r²SCAN predicts that AgCo in No. 166 ((0001) biaxial strain, ε = -0.8%) has a mean in-plane stress, positive in tension of -2.913 GPa.
LDA predicts that CuMoO<sub>4</sub> in No. 15 (remark: doubtful: it includes the strain energy of another functional's geometry) has an energy of formation of -1.8 eV per atom. In the lab, CuMoO4 (P-1) shows a formation enthalpy of -225 kcal/mol (298 K).
HSE06+D3 gives Ga<sub>7</sub>InS<sub>3</sub>Se<sub>5</sub> in No. 156 a volume of 25 Å³ per atom.
PBEsol+DMFT predicts that AlLa<sub>2</sub>Rh<sub>3</sub> in No. 166 has a largest lasting moment of a d shell in the paramagnet of 0.007 μB, a largest instantaneous moment of a d shell of 1.186 μB and a mass enhancement of the quasiparticles of 1.057.
r²SCAN gives MnTe<sub>8</sub>Ti in No. 89 a net moment of 0.4 μB per atom.
PBEsol gives CuInS in No. 62 a density of 6.030 g/cm³, a mean distance to the nearest neighbour of 2.449 Å, a lattice constant a of 9.235 Å, a lattice constant b of 3.951 Å, a lattice constant c of 6.351 Å and a mean distance from the In site to its 2 nearest neighbours of 2.867 Å.
MACE-MPA-0 (machine-learned potential) predicts that CaMgPb2P4 in Ama2 has a transverse speed of sound in a polycrystal of 1.015 km/s and an elastic Debye temperature of 111.3 K.
PBEsol predicts that Ag<sub>2</sub>CaLaPb<sub>2</sub> in No. 164 has a volume of 26 Å³ per atom.
rMS-RPBEl predicts that Co<sub>2</sub>Ni<sub>4</sub>Pd in No. 107 has a density of states within about 0.2 eV of the Fermi level of 0.944 states/eV per atom, a spin polarisation near the Fermi level of -68.32 % and a largest spin moment on one atom of 1.910 μB.
SevenNet-0 (machine-learned potential) predicts that BaHfNaNbO<sub>6</sub> in No. 216 has a bulk modulus of 168 GPa.
HLE16 predicts that Mg<sub>3</sub>Pb<sub>3</sub>S<sub>2</sub>Se<sub>4</sub> in No. 164 has a mean electron mass of 0.69 electron masses.
r²SCAN gives AgO<sub>3</sub>Se in No. 11 (remark: doubtful) a mean electron mass of 1.96 electron masses.